Simulation summary

Crystal	Space group	System	Theory	Remark	Result	experiment
WMoS4	-	neutral S-on-W antisite in a sheet, 24-atom cell	rSCAN	-	E<sub>vac</sub> − E<sub>CBM</sub> 5.32 eV	-
ScSbSe<sub>3</sub>	P2<sub>1</sub>/m, No. 11	-	GLLB-SC	-	direction-averaged hole mass m<sub>h</sub> (harmonic mean) 0.729 m0	-
Cu<sub>2</sub>CrS<sub>4</sub>	-	Au<sub>Cu</sub> in a sheet, 1 in every 8 substituted	DFT-HSE06	-	E<sub>vac</sub> − E<sub>CBM</sub> 4.72 eV	-
(10-10) Cu4LaSc surface	P6/mmm, #191	d_slab = 11.0 Å	r2SCAN+rVV10	-	calculated band gap E<sub>g</sub> 0.00 eV	-
NaTl<sub>2</sub>AlF<sub>6</sub>	Fm-3m, No. 225	-	PET-MAD-S 1.6 (machine-learned potential)	-	E<sub>form</sub> -3.02 eV per atom	-
InSb	P42/mnm	(101) surface, 12.0 Å film	DFT-HSE06	-	E<sub>vac</sub> − E<sub>VBM</sub> 5.01 eV	InSb (F-43m): ionisation energy = 4.77 eV
pyrochlore Y<sub>2</sub>V<sub>2</sub>O<sub>7</sub>	-	Fe<sub>V</sub>, 1 in every 8 substituted	DFT (LDA)	-	density of states within about 0.4 eV of the Fermi energy 0.496 states/eV per atom; spin polarization P close to the Fermi level 53.07 %; net spin magnetic moment per cell 9.232 Bohr magnetons; highest spin moment of any atom 3.038 Bohr magnetons	-
Heusler TiFe<sub>2</sub>Ga	-	(110) surface, t<sub>film</sub> = 6.1 Å	DFT-PBEsol	doubtful	WF 4.69 eV	-
Ta12Cr	R-3m	(10-11) surface, 4.6 Å film	DFT-PBEsol	-	density of states within about 0.2 eV of the Fermi energy 1.372 states/eV per atom	-
Ag<sub>2</sub>GeS<sub>3</sub>	Cc, No. 9	-	PET-OMAD-S (machine-learned potential)	-	bulk modulus 60 GPa	-
YPt<sub>5</sub>Al<sub>2</sub>	I4/mmm, No. 139	(100) surface, t<sub>film</sub> = 4.1 Å	optB88-vdW	-	WF 4.53 eV	-
Be<sub>2</sub>SnSiP<sub>4</sub>	I-4, No. 82	Ga<sub>Si</sub>, 1 in every 5 substituted	DFT-PBEsol	-	energy of substitution 0.59 eV	-
MgScSe<sub>2</sub>	P-3m1, No. 164	N<sub>Se</sub> (next to 3 Mg and 3 Sc), 1 in every 18 substituted	DFT-HSE06	-	density of states within about 0.4 eV of the Fermi energy 0.229 states/eV per atom	-
Ti5GaSi2	I4/mcm	neutral Ga-on-Ti antisite (11-fold site), 32-atom cell	optPBE-vdW	-	density of states within about 0.4 eV of the Fermi energy 1.054 states/eV per atom	-
HoAgTe<sub>2</sub>	P-42<sub>1</sub>m, No. 113	-	DFT-r2SCAN	-	V/N 29.8 Å³/atom	-
BaCuAs	P2<sub>1</sub>3, No. 198	-	HSE12+SOC	-	calculated max. energy gap near E<sub>F</sub> 1.588 eV; calculated gap between the highest occupied and lowest unoccupied levels 1.588 eV	-